Calculated properties

At the r2SCAN+rVV10 level, the neutral sulfur vacancy (site 1 of 6) in trigonal Cd5HgS6 (space group P3m1, No. 156) (36-atom cell) shows a theoretical largest gap near E_F of 1.163 eV and a theoretical energy of the lowest unoccupied state relative to the highest occupied state of 1.163 eV.
At the DFT-PBE level, monoclinic ScInAl4N6 (space group Cm, No. 8) shows a unit-cell parameter a of 5.661 Å, a b-axis length of 9.846 Å, a lattice constant c of 5.153 Å, a crystallographic density D_x of 4.067 g/cc, a mean NN distance of 1.943 Å and an average distance d_avg from Sc to the 4 nearest atoms of 2.128 Å.
According to DFT-PBE, Sn2Si4C5Ge (space group Pm) has an E_form of 0.3 eV/atom.
At the DFT-PBEsol level, the (11-20) surface of LiCuClBr (space group P3m1) (7.8 Å film) shows a mean NN distance of 2.296 Å, a separation of the film's two opposite outermost atomic planes of 6.319 Å and a closest atom–atom distance of 2.220 Å.
At the TPSS level, ThGeTe (space group I4/mmm) (remark: doubtful: it includes the strain energy of another functional's geometry) shows an E_form of -1.1 eV/atom.
At the WC level, the neutral germanium vacancy in tetragonal LaCu2Ge2 (space group I4/mmm, No. 139) (25-atom cell, from the pure elements) (remark: doubtful: it includes the strain energy of another functional's geometry) shows a formation energy of 2.3 eV.
At the DFT-PBEsol level, the (11-20) facet of rhombohedral Cd2PI (space group R3m, No. 160) (8.7 Å film) shows a mean NN distance of 2.560 Å, a separation of the film's two opposite outermost atomic planes of 7.289 Å and a closest atom–atom distance of 2.423 Å.
According to DFT-PBE, monoclinic Ge2Sc2Te5 (space group Cm, No. 8) has an average distance d_avg from Ge to the 6 nearest atoms of 3.008 Å.